Within DFT-PBEsol, GaInCu₂O₄ (Pnnm) (remark: doubtful) is found to have an average ε_∞ of 5.799, a directionally averaged lattice thermal conductivity κ_L at 300 K of 13.19 W/mK, an orientation-averaged phonon thermal conductivity at 300 K for isotopically pure material of 13.38 W/mK and a static refractive index n(0) averaged over directions of 2.408. In the lab, unstrained SiO2 (amorphous) shows an electronic permittivity of 2.25. Within DFT-r2SCAN, SiO₂ (C222₁) (+4.5% uniaxial deformation along [001]) (remark: doubtful: the cell's symmetry or starting geometry may have kept it from a lower structure) is found to have an average ε_∞ of 2.089. Within DFT-PBEsol, Ac₂O₂Se (P3̄m1) is found to have an average ε_∞ of 5.291, a static refractive index n(0) averaged over directions of 2.300 and a n_e − n_o of 0.019. Pt₂Cs₄S₂TeSe (Cm) (under 4 GPa pressure) was studied in r2SCAN+D3(BJ)-ATM, where its average ε_∞ equals 5.973 and its static refractive index n(0) averaged over directions equals 2.444.